DFT results

## Mg5Ag6Cd (C2/m)
DFT-LDA results
calculated band gap: 0.00 eV